Simulation summary

rhombohedral Sn2PbBaO6 [No. 146]
functional: r2SCAN
mean electron effective mass: 0.54 electron masses